First-principles data

PBEsol gives CsMg4As3 [P4/mmm] a calculated bandgap energy of 1.09 eV.

r²SCAN predicts that Rb2NaRhBr6 [P-3m1] has a calculated bandgap energy of 1.83 eV.

HSE06 gives In3Ga3Al4P6Sb4 [Cm] a calculated bandgap energy of 0.26 eV.

HSEsol predicts that a slab cut parallel to the (001) plane of Ba4PtP (about 10 Å thick (on the ordered crystal's own axes), with Au for the outermost Pt) has a calculated bandgap energy of 0.00 eV.